First-principles data

monoclinic La8Sc2Sb2SeS3 (space group C2/m), in the La8Al2Sb2SeS3 lattice; SG4; density of states N(E) averaged over approximately EF ± 0.4 eV: 1.237 states/eV per atom
CdSn2S3 (space group Cmcm); rev-vdW-DF2; density of states N(E) averaged over approximately EF ± 0.4 eV: 0.088 states/eV per atom; energy per atom referenced to the I4/mmm atomic arrangement: 1.658 meV atom⁻¹
tetragonal SnSeS (space group P4/mbm), in the PbSeS lattice; r2SCAN; density of states N(E) averaged over approximately EF ± 0.4 eV: 0.066 states/eV per atom
tetragonal VW4Ge3 (space group I4/mcm), +1.5% (001) biaxial strain, out-of-plane dimension fixed; PBEsol (remark: doubtful: the average over energy may be far from the value at the Fermi level itself, and can even change the other way); density of states N(E) averaged over approximately EF ± 0.4 eV: 0.552 states/eV per atom
BaFePtP2 (space group F222), -4.5% uniaxial strain along [110], other dimensions held; PBEsol; density of states N(E) averaged over approximately EF ± 0.4 eV: 0.668 states/eV per atom; maximum local spin moment: 0.814 μ_B; strain energy: 15.51 meV atom⁻¹; longitudinal stress in uniaxial tension (+) or compression (−): -6.694 GPa
trigonal HfSnSe2Te2 (space group P3m1), P = 3 GPa; mBEEF; density of states N(E) averaged over approximately EF ± 0.4 eV: 0.233 states/eV per atom
orthorhombic Mg2Si (space group Pnma), P = 12 GPa; SOGGA; density of states N(E) averaged over approximately EF ± 0.4 eV: 0.222 states/eV per atom
tetragonal CoPt12Pd3 (space group P4/mmm); vdW-DF; density of states N(E) averaged over approximately EF ± 0.4 eV: 1.418 states/eV per atom; spin polarisation of the electronic states near the Fermi level: -12.70 %; maximum local spin moment: 2.037 μ_B
tetragonal ScU3Cu8Si8 (space group I4mm), +4.5% biaxial strain parallel to (001); PBEsol; density of states N(E) averaged over approximately EF ± 0.4 eV: 1.123 states/eV per atom; spin polarisation of the electronic states near the Fermi level: 64.30 %; maximum local spin moment: 1.874 μ_B; strain energy: 24.20 meV atom⁻¹; average of the two in-plane principal stresses (tension taken as positive): 5.999 GPa
monoclinic Au8Zn2Al (space group C2/m), -2% biaxial strain parallel to (100); HSE06; density of states N(E) averaged over approximately EF ± 0.4 eV: 0.235 states/eV per atom
trigonal HfTi2Te6 (space group P-31m), P-31m configuration, 33% heteroatomic pairs; rev-vdW-DF2; density of states N(E) averaged over approximately EF ± 0.4 eV: 0.499 states/eV per atom; configurational energy relative to the ordered P-31m structure containing 67% unlike pairs: -0.526 meV atom⁻¹
monoclinic LaScPd2InGa (space group Cm); r2SCAN (remark: doubtful: the average over energy may be far from the value at the Fermi level itself, and can even change the other way); density of states N(E) averaged over approximately EF ± 0.4 eV: 0.649 states/eV per atom
cubic CaZn7O12 (space group Im-3), in the CaMn7O12 lattice; PBEsol; density of states N(E) averaged over approximately EF ± 0.4 eV: 0.722 states/eV per atom
Hf2Fe2Ir4CoNi3Ga4 (space group Fmm2); mBEEF; density of states N(E) averaged over approximately EF ± 0.4 eV: 0.492 states/eV per atom; spin polarisation of the electronic states near the Fermi level: 0.72 %; maximum local spin moment: 2.994 μ_B
tetragonal Fe2PtNi9 (space group P4/mmm); r2SCAN; density of states N(E) averaged over approximately EF ± 0.4 eV: 0.796 states/eV per atom; spin polarisation of the electronic states near the Fermi level: -60.64 %; maximum local spin moment: 3.097 μ_B
triclinic PdPt3Si4 (space group P-1), -3% uniaxial deformation along [100]; r2SCAN; density of states N(E) averaged over approximately EF ± 0.4 eV: 0.237 states/eV per atom; strain energy: 8.746 meV atom⁻¹; longitudinal stress in uniaxial tension (+) or compression (−): -6.355 GPa
monoclinic CuSn2Sb3 (space group Cc), P = 4 GPa; N12; density of states N(E) averaged over approximately EF ± 0.4 eV: 0.138 states/eV per atom
tetragonal Fe5B2Pb (space group I4/mcm); r2SCAN; density of states N(E) averaged over approximately EF ± 0.4 eV: 0.602 states/eV per atom; spin polarisation of the electronic states near the Fermi level: -38.51 %; maximum local spin moment: 2.441 μ_B
orthorhombic CuNiO2 (space group Pmmm), +1% uniaxial deformation along [010]; HSE06; density of states N(E) averaged over approximately EF ± 0.4 eV: 0.197 states/eV per atom
trigonal ordered Sn1.25Si0.75Pb (space group P3m1); BEEF-vdW; density of states N(E) averaged over approximately EF ± 0.4 eV: 0.240 states/eV per atom
trigonal Ge4Si5C3 (space group P3m1); r2SCAN-L; density of states N(E) averaged over approximately EF ± 0.4 eV: 0.104 states/eV per atom
cubic BaCrF6 (space group Fm-3m), ↑↑↓; r2SCAN (remark: doubtful: the cells may be in different spin or electronic states, so their differences needn't come from the stated change); density of states N(E) averaged over approximately EF ± 0.4 eV: 0.472 states/eV per atom; spin polarisation of the electronic states near the Fermi level: 26.07 %; maximum local spin moment: 1.685 μ_B; total energy with respect to the solution started from parallel spins: -22.42 meV per Cr atom
monoclinic AuZn5 (space group P2_1/m), -2.25% biaxial strain parallel to (010); PBEsol; density of states N(E) averaged over approximately EF ± 0.4 eV: 0.266 states/eV per atom; strain energy: 5.094 meV atom⁻¹; average of the two in-plane principal stresses (tension taken as positive): -2.411 GPa
tetragonal BaCaMnCoO5 (space group I4/mmm), +1% uniaxial deformation along [001]; optPBE-vdW; density of states N(E) averaged over approximately EF ± 0.4 eV: 0.493 states/eV per atom; spin polarisation of the electronic states near the Fermi level: -32.98 %; maximum local spin moment: 3.030 μ_B